Calculated properties

We ran HSE on monoclinic KAsF6 (space group C2/m) and found that its unit-cell parameter a is 7.948 Å, its b is 7.786 Å, its unit-cell parameter c is 5.230 Å, its mass per unit volume is 2.910 g/cm3, its mean distance to the closest neighbouring atom is 1.869 Å and its conventional unit-cell parameter β is 126.5 deg.

When a Sn substitutional on Ga (Sn(Ga)) in tetragonal IrGa4Al (space group I4/mcm) (1 of 16 replaced) is calculated with r²SCAN, the unit-cell parameter a is 6.487 Å, the unit-cell parameter c is 9.641 Å, the mean dopant-site bond length (CN = 9) is 2.874 Å and the volume change per atom is 1.832 %.